Simulation summary

InGaAl4As6 [C222], -1.2% biaxial strain in the (001) plane; LDA; mean electron mass: 0.08 m_e
Cs2Ge2Cl3Br3 [Cm], +2.4% biaxial strain in (001), no Poisson relaxation; LDA; mean electron mass: 0.13 m_e
RbNaPb2Cl6 [P4/mmm]; LDA; mean electron mass: 0.60 m_e
Na2PdC2 [P-3m1]; BLYP; mean electron mass: 0.26 m_e
KCdCO3F [P-6m2]; r²SCAN; mean electron mass: 0.44 m_e
MgGeO2 [C2/m], at 20 GPa; rev-vdW-DF2 (remark: doubtful: the k-points may have missed a band edge, or a crossing of bands); mean electron mass: 0.55 m_e
Cs2LiVO4 [Cmc2_1], under biaxial strain of +2% in the (001) plane; GGA-PBE (remark: doubtful); mean electron mass: 4.47 m_e
Cd3SiGe2N6 [C2/m]; GGA-PBEsol; mean electron mass: 0.14 m_e
InGa5N6 [R3], +0.8% biaxial strain in the (11-20) plane; GGA-PBE; mean electron mass: 0.12 m_e
GeSiO4 [Pmn2_1]; GGA-PBE; mean electron mass: 0.35 m_e
lithium metathioborate (LiBS2) [R3m], under an applied pressure of 2 GPa; PW91; mean electron mass: 0.46 m_e
indium(III) fluoride (InF3) [Pm-3m], under biaxial strain of -3.6% in the (001) plane; r²SCAN; mean electron mass: 0.44 m_e
corundum-type rhodium sesquioxide, under biaxial strain of +1% in the (0001) plane; GGA-PBEsol; mean electron mass: 2.29 m_e
RbLiTa2O6 [Fm-3m], under an applied pressure of 5 GPa; GGA-PBEsol; mean electron mass: 0.38 m_e
In3P2As [Cc]; PBEsol+D3(BJ) (remark: doubtful: the gap is so narrow that the bands may be inverted); mean electron mass: 0.02 m_e
KLaTi2O6 [Fm-3m], lattice parameters set to KLaHf2O6 values; r²SCAN; mean electron mass: 0.70 m_e
magnesium metagermanate ilmenite; GGA-PBE; mean electron mass: 0.33 m_e
BaHfO2S [P4/mmm]; GGA-PBEsol; mean electron mass: 0.38 m_e
Pb2MgSeTe2 [P-3m1]; LDA; mean electron mass: 0.23 m_e
Sc5InN6 [P-3m1]; GGA-PBE; mean electron mass: 0.35 m_e
pyrochlore indium germanate, under biaxial strain of +1% in the (001) plane; r²SCAN; mean electron mass: 0.21 m_e
SnHfS4 [P3m1]; GLLB-SC; mean electron mass: 0.58 m_e
Ge2SSe, 2D sheet, isotropic in-plane strain of -2.4%; GGA-PBEsol (remark: doubtful); mean electron mass: 0.22 m_e
GaAlO3 [R-3c]; r²SCAN; mean electron mass: 0.34 m_e